{"formula": "Ba2NbSnO6", "sg": "Fm-3m", "xc": "DFT (r2SCAN)", "D_calc [g/cm3]": 6.469, "average nearest-neighbor distance ⟨dNN⟩ [angstrom]": 2.214, "a-axis length [angstrom]": 8.424, "mean bond length at the Sn site for 6-fold coordination [angstrom]": 2.217, "mean bond length at the Nb site for 6-fold coordination [angstrom]": 1.995}
{"formula": "monoclinic In3AlScYTe6", "sg": "C2", "xc": "DFT (r2SCAN)", "D_calc [g/cm3]": 5.585, "average nearest-neighbor distance ⟨dNN⟩ [angstrom]": 3.006, "a-axis length [angstrom]": 7.450, "cell parameter along the b axis [angstrom]": 12.85, "unit-cell edge length c [angstrom]": 8.276, "angle between the a and c axes of the conventional cell [degrees]": 107.4}
{"formula": "triclinic ordered CdAs0.75P1.25", "sg": "P1", "xc": "hybrid DFT (HSE06)", "D_calc [g/cm3]": 4.596, "average nearest-neighbor distance ⟨dNN⟩ [angstrom]": 2.359, "a-axis length [angstrom]": 5.350, "cell parameter along the b axis [angstrom]": 5.540, "unit-cell edge length c [angstrom]": 10.11, "mean bond length at the P site for 2-fold coordination [angstrom]": 2.259}
{"formula": "Fe4Ir4Mn4Al3Ga", "sg": "P-43m", "xc": "DFT-PBEsol", "D_calc [g/cm3]": 11.02, "average nearest-neighbor distance ⟨dNN⟩ [angstrom]": 2.547, "a-axis length [angstrom]": 5.900, "mean bond length at the Ga site for 8-fold coordination [angstrom]": 2.557, "mean bond length at the Al site for 8-fold coordination [angstrom]": 2.554}